Simulation summary

An In atom (neighbours O at 2.04, 2.08, 2.14, 2.15 and 2.31 Å; nearest metal Ga at 2.97 Å; 2.53 Å from the defect) at an O vacancy holding two H (charge +1; as two H on metals; the missing O was bonded to 2 In, 1 Ga and 1 Zn; nearest metals Ga at 2.1 Å, In at 2.2 Å, Zn at 2.3 Å, In at 2.5 Å and Zn at 3.2 Å) in amorphous InGaZnO4 was studied in HSE06 on r2SCAN geometries (remark: a learned potential made the glass; the structure isn't a minimum in HSE06; this method's Ga and In couplings were 30 to 70% too small in two measured radicals; the isotropic part lacks core polarization; this form is never the stable one in HSE06), where its ¹¹⁵In Fermi contact hyperfine coupling equals -45.7 MHz, its ¹¹⁵In hyperfine coupling tensor principal component (smallest in magnitude) equals -44.4 MHz, its intermediate-magnitude principal value of the ¹¹⁵In hyperfine tensor equals -45.1 MHz and its largest-magnitude principal value of the ¹¹⁵In hyperfine tensor equals -47.5 MHz.